Compound; Functional; Remark; Result
ZrN(100)/CoSn(101̄0) interface; r2SCAN+rVV10; -; "work of separation 2.43 J/m^2; shortest film–substrate distance 1.84 Å; Φ(ZrN) − Φ(CoSn) -2.14 eV"
WSi2 on Si(001), with segregated Y; r2SCAN with HSE06 band edges; this method failed its lab check; "Schottky barrier to the conduction band 0.32 eV; Schottky barrier to the valence band 0.80 eV"